Computed values

When the complex formed by the H interstitial and a Ge atom occupying a Si lattice site in beta-Si3N4 (space group P6_3/m) (net magnetization 1 μB (q = 0), 0 μB (q = -1)) is calculated with r2SCAN (remark: it has rearranged away from the named sites; one charge is never the lowest (negative U); such values missed their lab check), the relaxation energy (charge 0, from the geometry of charge -1) is 0.95 eV, the Huang Rhys factor (charge 0, from the geometry of charge -1) is 24, the effective phonon energy (charge 0, along the 0/-1 configuration coordinate) is 34 meV, the relaxation energy (charge -1, from the geometry of charge 0) is 1.11 eV, the Huang Rhys factor (charge -1, from the geometry of charge 0) is 28 and the effective phonon energy (charge -1, along the 0/-1 configuration coordinate) is 35 meV.